First-principles data

Calculations on InMgBi in P4/nmm with r2SCAN yield a D<sub>calc</sub> of 6.712 g cm⁻³, a mean NN distance of 3.076 Å, a lattice constant a of 4.921 Å, a cell length c of 7.112 Å and a mean bond length between the In site and its 9 nearest neighbours of 3.366 Å.
With PBEsol, we obtain for LaMg<sub>2</sub>Ge<sub>2</sub> in P-3m1, #164 a D<sub>calc</sub> of 4.512 g cm⁻³, a mean NN distance of 2.800 Å, a lattice constant a of 4.465 Å, a cell length c of 7.093 Å and a mean bond length between the Mg site and its 4 nearest neighbours of 2.748 Å.
Calculations on vacancy-ordered double perovskite Cs2PbCl6 in Fm-3m with r2SCAN yield a D<sub>calc</sub> of 3.884 g cm⁻³, a mean NN distance of 2.811 Å, a lattice constant a of 10.54 Å and a mean bond length between the Pb site and its 6 nearest neighbours of 2.548 Å. When Cs2PbCl6 (Fm-3m) is measured, a = 10.44 Å (K2PtCl6 type (J1_1)).
Calculations on ScAgSn in F-43m, #216 with r2SCAN yield a D<sub>calc</sub> of 6.611 g cm⁻³, a mean NN distance of 2.808 Å, a lattice constant a of 6.486 Å and a mean bond length between the Ag site and its 8 nearest neighbours of 2.808 Å.
Calculations on Ga<sub>2</sub>Se<sub>3</sub> in R-3c, #167 with PBEsol yield a D<sub>calc</sub> of 5.870 g cm⁻³, a mean NN distance of 2.527 Å, a lattice constant a of 6.486 Å, a cell length c of 17.53 Å and a mean bond length between the Se site and its 4 nearest neighbours of 2.599 Å.
Calculations on BAlN<sub>2</sub> in R-3m, #166 with PBEsol yield a D<sub>calc</sub> of 4.023 g cm⁻³, a mean NN distance of 1.861 Å, a lattice constant a of 2.677 Å, a cell length c of 13.13 Å and a mean bond length between the B site and its 6 nearest neighbours of 1.827 Å.
Calculations on ordered Li<sub>2</sub>Se<sub>0.25</sub>S<sub>0.75</sub> in Pm-3m, #221 with PBEsol yield a D<sub>calc</sub> of 2.038 g cm⁻³, a mean NN distance of 2.471 Å, a lattice constant a of 5.728 Å, an average distance d<sub>avg</sub> from S to the 8 nearest atoms of 2.466 Å and an average distance d<sub>avg</sub> from Se to the 8 nearest atoms of 2.523 Å.
Calculations on hexagonal close-packed Tl with r2SCAN (remark: doubtful) yield a D<sub>calc</sub> of 11.22 g cm⁻³. In the lab, it shows a density of 11.85 g/cm³ (hex).
Calculations on BGaP2 in R3m with PBEsol yield a D<sub>calc</sub> of 3.788 g cm⁻³, a mean NN distance of 2.068 Å, a lattice constant a of 3.508 Å, a cell length c of 17.58 Å and a mean bond length between the B site and its 4 nearest neighbours of 2.073 Å.
With r2SCAN, we obtain for SnGe<sub>4</sub>Pb in I-4m2, #119 a D<sub>calc</sub> of 6.151 g cm⁻³, a mean NN distance of 2.573 Å, a lattice constant a of 4.262 Å, a cell length c of 18.33 Å and a mean bond length between the Pb site and its 4 nearest neighbours of 2.703 Å.
With r2SCAN, we obtain for CaC<sub>6</sub> in Pm-3m, #221 a D<sub>calc</sub> of 2.943 g cm⁻³, a mean NN distance of 1.530 Å, a lattice constant a of 3.985 Å and a mean bond length between the C site and its 5 nearest neighbours of 1.778 Å.
With PBEsol, we obtain for Ti<sub>4</sub>FeRe<sub>3</sub> in Im-3m, #229 a D<sub>calc</sub> of 11.79 g cm⁻³, a mean NN distance of 2.642 Å, a lattice constant a of 6.101 Å, an average distance d<sub>avg</sub> from Re to the 8 nearest atoms of 2.642 Å and an average distance d<sub>avg</sub> from Fe to the 8 nearest atoms of 2.642 Å.